## KBaCu2Te4 in I4mm
r2SCAN+rVV10 results
density ρ: 5.89 g/cm^3
decomposition energy (negative if stable): 35 meV/atom
atomization energy per atom: 3.50 eV/atom
density of states at the Fermi level: 0.24 per eV per atom